DFT results

r2SCAN+rVV10 predicts that a (132)-oriented Sb₂F₁₃ surface in P1̄, No. 2 (terminated by F (out of Sb₂F₉) over half a layer of F, Sb₂F₈ (out of Sb₂F₉), half a layer of F and 2 F) (remark: The work function lies outside the usual range, so it may be wrong) has a work function of 10.93 eV. r2SCAN with HSE06 band edges predicts that Cl on O's site in KNa2P3O9 in P-1 (site 2i at 0.39 0.11 0.23) has a 300 K emission peak width (FWHM) for capture of a VBM hole by the -1 charge state of 0.86 eV. RPA+ on HSE06's orbitals gives Mn migration by the interstitial mechanism in Si (diamond-cubic, charge +1, unpaired electrons: 4) a barrier to long-range migration in 3D of 0.67 eV. r2SCAN+rVV10 predicts that a (011)-oriented CsSmMnSe₃ surface in Cmcm, No. 63 (terminated by Mn over Se, from the bulk band edges) (remark: 4f levels left out) has an ionization potential of 5.09 eV.